Simulation summary

| Formula | Space group | Theory | Remark | Result |
|---|---|---|---|---|
| α-cobalt(II) dicyanamide | - | DFT-r2SCAN | - | computed logarithmic volume derivative of the minimum direct bandgap -0.57 eV; relative change in magnetic moment per unit volumetric strain, (dM/M)/(dV/V) 0.02; bulk modulus −V(∂P/∂V) 8.4 GPa |
| C10H14CdN4O4 | No. 2 | r2SCAN+rVV10 | - | computed logarithmic volume derivative of the minimum direct bandgap 0.26 eV; bulk modulus −V(∂P/∂V) 12.2 GPa |
| NaPrSe2 | No. 166 | r2SCAN+rVV10 | 4f levels left out | computed logarithmic volume derivative of the minimum direct bandgap 2.13 eV; bulk modulus −V(∂P/∂V) 38.8 GPa |
| MnPd3O8 | No. 166 | DFT-r2SCAN | - | computed logarithmic volume derivative of the minimum direct bandgap -2.21 eV; relative change in magnetic moment per unit volumetric strain, (dM/M)/(dV/V) 0.26; bulk modulus −V(∂P/∂V) 96.1 GPa |
| Tl3TaS4 | No. 217 | r2SCAN+rVV10 | - | computed logarithmic volume derivative of the minimum direct bandgap 2.88 eV; bulk modulus −V(∂P/∂V) 27.7 GPa |
| Rb5Au3O2 | Pbam | r2SCAN+rVV10 | - | computed logarithmic volume derivative of the minimum direct bandgap -0.46 eV; bulk modulus −V(∂P/∂V) 24.8 GPa |
| Mg2MnVO6 | P1 | r2SCAN+U | - | computed logarithmic volume derivative of the minimum direct bandgap 5.65 eV; relative change in magnetic moment per unit volumetric strain, (dM/M)/(dV/V) 0.00; bulk modulus −V(∂P/∂V) 149 GPa |
| Ag2Se2O7 | P-1 | DFT-r2SCAN | - | computed logarithmic volume derivative of the minimum direct bandgap 0.75 eV; bulk modulus −V(∂P/∂V) 32.0 GPa |